Calculated properties

Q: What does HSE06 give for an interstitial C atom (Cᵢ) in zinc-blende gallium antimonide in F-43m?
A: The shortest C–Ga separation, defect charge +1 is 1.91 Å, the shortest C–Ga separation, defect charge 0 is 1.95 Å and the shortest C–Ga separation, defect charge -1 is 1.97 Å.